First-principles data

Within r2SCAN meta-GGA, an O atom (bonded to 1 In, 1 Ga and 1 Zn; 3.80 Å from the defect) at interstitial H (charge -1; as a hydroxyl; nearest metals Zn at 2.2 Å, In at 2.6 Å, Ga at 2.6 Å, In at 2.7 Å and In at 2.8 Å) in amorphous phase of InGaZnO$_4$ (3 K/ps quench) (remark: such values missed their lab check; a learned potential made the glass; metals trap two of the electrons, and in HSE06 such forms are almost never as stable as charge +1; includes a lasting rearrangement of the glass) is found to have a ¹⁷O QCC (C_Q) of 4.15 MHz and an asymmetry η$_Q$ of the quadrupole coupling tensor of 0.36.